Simulation summary

amorphous-phase InGaZnO4, O atom (bonded to 2 In and 2 Ga; to 2 Ga and 1 Zn without the defect; 1.70 Å from the defect) at an O vacancy holding one H (charge -1; as H on metal; the missing O was bonded to 2 Ga and 1 Zn; nearest metals In at 2.0 Å, In at 2.1 Å, In at 2.4 Å, Ga at 2.8 Å and Ga at 3.5 Å) | LAK on r²SCAN geometries (remark: such values missed their lab check; a learned potential made the glass; it may ionize in a larger cell; metals trap two of the electrons, and in HSE06 such forms are almost never as stable as charge +1) | ¹⁷O QCC (C_Q): 1.92 MHz